DFT results

According to r2SCAN on r2SCAN+rVV10 geometries, a Y atom (in C10H10O3Y; bonded to 8 C, and to 2 O of the surface) of the adsorbed product of the step O-Y(C5H5)2* + O3 → O-Y(C5H5)(C5H5O3)* (earlier: YCp3 binds at O-H and loses Cp as CpH) on SiO2(101) (α-cristobalite, single SiOH: 4.9 nm⁻²) (surface coverage 0.61 nm⁻²) (remark: the product may have lower forms) has a Bader charge on Y in the ground state of 2.04 e, a Bader charge of Y with the core hole (hole charge included) of 2.15 e and a Bader electrons gained by the adsorbate upon core-hole creation (overestimates the charge transfer) of 0.19.
At the DFT-r2SCAN level, Al on Y's site next to a vacancy of O in cubic Y2O3 (Ia-3) (charge -2, on the Y site with 6 O at 2.25 to 2.33 Å) (remark: the vacancy's electrons may be shared out unevenly) shows a q_Bader(Y) for one atom 3.1 Å from the defect center of 1.96 e, a q_Bader(O) for one atom 3.5 Å from the defect center of -1.43 e, a q_Bader(O) for one atom 3.6 Å from the defect center of -1.47 e, a q_Bader(Y) for one atom 3.6 Å from the defect center of 2.10 e, a q_Bader(Y) for one atom 3.7 Å from the defect center of 2.12 e and an O Bader charge (mean of 2 atoms, 3.7 Å from defect centre) of -1.48 e.
At the DFT-r2SCAN level, an aluminum–yttrium defect pair (Al_Hf–Y_Hf) in monoclinic hafnium oxide (charge -2, atom: Y with 7 O at 2.16 to 2.42 Å, part of the defect) shows a ground-state Bader charge of Y of 2.23 e.